Calculated properties

compound, system, theory, remark, Fermi contact term of the ⁶⁹Ga nucleus [MHz], smallest-magnitude principal value of the ⁶⁹Ga hyperfine tensor [MHz], intermediate-magnitude principal component of the gallium-69 hyperfine interaction [MHz], largest-magnitude ⁶⁹Ga A-tensor principal component [MHz]
amorphous InGaZnO4 (cooled at 3 K/ps), "Ga atom (neighbours O at 1.85, 1.87 and 1.87 Å; nearest metal Ga at 3.15 Å; 1.87 Å from the defect) with the most spin in its sphere at an O vacancy (charge +1; the missing O was bonded to 1 In, 1 Ga and 1 Zn; nearest metals Ga at 1.9 Å, In at 2.1 Å, Zn at 2.2 Å, Ga at 3.6 Å and Ga at 3.7 Å)", LAK on r2SCAN geometries, not checked against measurements; a learned potential made the glass; the isotropic part lacks core polarization; this form is never the stable one in HSE06, 2531, 2457, 2458, 2678
non-crystalline Ga₂O₃, "Ga atom (neighbours O at 1.85, 1.88 and 1.89 Å; H at 2.06 Å; nearest metal Ga at 2.71 Å; 1.79 Å from the defect) with the most spin in its sphere at an O vacancy holding one H (charge 0; as H on metal; the missing O was bonded to 3 Ga; nearest metals Ga at 1.6 Å, Ga at 1.8 Å, Ga at 2.0 Å, Ga at 3.2 Å and Ga at 3.4 Å)", HSE06 on r2SCAN geometries, not checked against measurements; a learned potential made the glass; this method's Ga and In couplings were 30 to 70% too small in two measured radicals; the isotropic part lacks core polarization; this form is never the stable one in HSE06, 1272, 1227, 1228, 1363
"gallium zinc oxide (amorphous, 5 Ga per 1 Zn)", "Ga atom (neighbours O at 1.82, 1.84 and 1.86 Å; nearest metal Ga at 2.77 Å; 1.89 Å from the defect) at an O vacancy (charge +1; the missing O was bonded to 2 Ga and 1 Zn; nearest metals Ga at 1.9 Å, Ga at 1.9 Å, Zn at 2.6 Å, Ga at 3.1 Å and Ga at 3.3 Å)", r2SCAN meta-GGA, not checked against measurements; a learned potential made the glass; this method's Ga and In couplings were 30 to 70% too small in two measured radicals; the isotropic part lacks core polarization; this form is never the stable one in HSE06, 773, 714, 719, 885